First-principles data

Compound & Space group & Case & observed & Functional & Remark & Result \\
\hline
Ge₂Rh₂U & P4/nmm, No. 129 & (100)-oriented surface, 6.2 Å thick film & - & PBEsol+SOC & not the ground state; doubtful: the cell's symmetry or starting geometry may have kept it from a lower structure & surface formation energy 1.69 J/m² \\
Al₃NiPtRh & I4/mmm, No. 139 & - & - & HSE06 & - & compression modulus 197 GPa \\
Ba₆N₂P & C2/m, No. 12 & (010)-oriented surface, 8.2 Å thick film & - & HSE06 & doubtful: it includes the strain energy of another functional's geometry & surface formation energy 0.22 J/m² \\
ScBiFe2O6 & Amm2 & neutral O vacancy (next to 1 Fe), 30-atom cell, from the pure elements & - & PBEsol & not the ground state & formation energy E_f 3.10 eV \\
K2AgAuS2 & C2/m & (010) surface, 12.6 Å film & - & r2SCAN & - & surface formation energy 0.21 J/m² \\
Ni2AuCu8 & C2/m & - & - & MACE-MPA-0 (machine-learned potential) & - & compression modulus 144 GPa \\
GePd₉Zr₂ & P4/mmm, No. 123 & substitutional Sc impurity at the Zr site, substituted fraction x = 1/4 & - & r2SCAN+rVV10+SOC & doubtful: the average over energy may be far from the value at the Fermi level itself, and can even change the other way & average DOS within approximately ±0.4 eV of the Fermi level 0.224 states/eV per atom \\
Cr₄LaSe₈ & R3̄m, No. 166 & - & - & PBEsol+DMFT & - & largest long-lived d-shell local moment in the paramagnetic state 3.097 Bohr magnetons; largest instantaneous d-shell magnetic moment 3.341 Bohr magnetons \\
MnPd5As & P4/mmm & neutral Mn interstitial, 28-atom cell, from the pure elements & - & PBEsol & - & formation energy E_f 0.70 eV \\
HfN₃Zr₂ & P6̄m2, No. 187 & - & - & HISS & - & average DOS within approximately ±0.4 eV of the Fermi level 0.179 states/eV per atom \\
GeSb₂Te₄ & R3m, No. 160 & substitutional vanadium impurity at the Sb site (site 2 of 2), substituted fraction x = 1/8 & - & rVV10 & doubtful: the moment doesn't fit the electron count, so bands are partly filled on this k-mesh & theoretical HOMO-LUMO gap 0.000 eV \\
CNbTa₃ & C2/m, No. 12 & - & - & r2SCAN & - & formation enthalpy -0.35 eV atom⁻¹ \\
CuLaSrTe₃ & P2₁/m, No. 11 & (010)-oriented surface, 8.7 Å thick film & - & WC & - & ionization energy 4.54 eV \\
B₂Nb₃Ru₅ & P4/mbm, No. 127 & neutral O interstitial, vs. pure elements, 40 atoms/cell & - & HSE06 & doubtful: it includes the strain energy of another functional's geometry & formation energy E_f -0.41 eV \\
ordered K₀.₅Na₀.₅HgBr₃ & R3̄, No. 148 & neutral vacant Hg site, 40-site supercell & - & PBEsol & - & theoretical maximum gap around the Fermi energy 2.145 eV; theoretical HOMO-LUMO gap 0.044 eV \\
HfTiTa2Pt2S12 & P1 & - & - & rev-vdW-DF2 & doubtful: it relaxed to a cell whose proportions differ from the given one's by over 8% & atomic volume 19.8 Å^3/atom \\
Mo₂V₇ & C2/m, No. 12 & (100)-oriented surface, 9.0 Å thick film & - & r2SCAN & - & WF 3.81 eV \\
TaIr & Pmma & Ti substituting for Ir (site 1 of 2), 1 in 12 & - & LDA & doubtful: it includes the strain energy of another functional's geometry & substitution energy E_sub 1.38 eV \\
Cd₃Hg₃SeTe₅ & P1, No. 1 & neutral vacant Cd site (site 3 of 3), 24-site supercell & - & r2SCAN & - & average outward displacement of the defect's nearest neighbors -0.245 Å; maximum atomic displacement in the host lattice 0.331 Å \\
Ca₃NbO₈V & Cm, No. 8 & - & - & MVS & - & hole effective mass (harmonic mean over directions) 2.537 m_0 \\
IPSrZr & R3m, No. 160 & (112̄0)-oriented surface, 8.1 Å thick film & - & PBEsol & - & E_vac − E_CBM 2.32 eV \\
YZnPS & - & neutral P-on-S antisite in a sheet, 32-atom cell & - & GAM & doubtful: differences from other cells or methods may come from unequal k-meshes, smearings or other settings & maximum spin magnetic moment on a single atom 0.292 Bohr magnetons \\
Pb3SnSSe3 & Cm & (010) surface, 4.2 Å film & - & PBEsol & - & theoretical Eg 1.42 eV \\
Cr₃Hf₂Si & P6₃/mmc, No. 194 & substitutional Ge impurity at the Si site, 25% Ge substitution & - & HSE06 & - & average DOS within approximately ±0.4 eV of the Fermi level 0.639 states/eV per atom \\
NaNbO₃ & R3c, No. 161 & - & NaNbO3 (perovskite, Pbcm): band gap 3.3 eV & HSE12 & - & theoretical maximum gap around the Fermi energy 4.758 eV; theoretical HOMO-LUMO gap 4.758 eV \\
stannite Ag₂S₄SnZn & - & substitutional Se impurity at the Ag site, substituted fraction x = 1/10 & - & SCAN+rVV10 & doubtful: the moment doesn't fit the electron count, so bands are partly filled on this k-mesh & net spin magnetization integrated over the cell 0.750 Bohr magnetons; maximum spin magnetic moment on a single atom 0.174 Bohr magnetons \\
AgAuBaMg₂ & I4mm, No. 107 & substitutional K impurity at the Ba site, substituted fraction x = 1/5 & - & r2SCAN & - & unit cell dimension a 4.509 Å; c lattice constant 12.66 Å; average distance from the dopant site to its 16 nearest neighbors 3.700 Å; relative change in mean atomic volume -0.459 % \\
NNb₂Zr & P4/nmm, No. 129 & (101)-oriented surface, 9.4 Å thick film & - & PBEsol & - & surface formation energy 2.59 J/m² \\
MnO₄Pd & C2/m, No. 12 & isolated sheet, 2 monolayers & - & rVV10 & not the ground state & theoretical Eg 0.71 eV \\
Co₃Ti₂Y & P4/mmm, No. 123 & (110)-oriented surface, 6.3 Å thick film & - & BEEF-vdW & - & WF 3.84 eV \\
AsBa₂ & Pnma, No. 62 & substitutional Ge impurity at the As site, substituted fraction x = 1/8 & - & r2SCAN+SOC & doubtful: it includes the strain energy of another functional's geometry & substitution energy E_sub 1.22 eV \\
Br₄I₂Rb₂Te & I4/m, No. 87 & - & - & PET-MAD-S 1.6+D3(BJ) (machine-learned potential) & - & GH 4.82 GPa; polycrystalline Young's modulus (Hill) 12.91 GPa; single-crystal elastic constant C11 22.37 GPa; single-crystal elastic constant C12 4.73 GPa; single-crystal elastic constant C13 10.72 GPa; single-crystal elastic constant C33 24.66 GPa \\